According to PET-OMAD-S (machine-learned potential), Cr3Si-type Mo3Al has a mean atomic volume of 15 Å^3/atom.
According to HSEsol, Sn2Si3Ge5 (No. 119) (ε_biax = +3% in the (100) plane, all other strains zero) (remark: doubtful: the step to a band edge, which was taken from another method's bands, may not hold here) has a theoretical band gap of 0.3 eV.
At the r2SCAN level, RuRh (No. 5) (pressure: 12 GPa) shows a longest center-to-vertex distance in the Ru coordination polyhedron of 2.679 Å and a relative change in volume ΔV/V0 of -3.457 %.
According to r2SCAN, Zn4SSe2Te (No. 156) (remark: without LO-TO splitting) has a highest optical phonon frequency at Γ of 316 1/cm.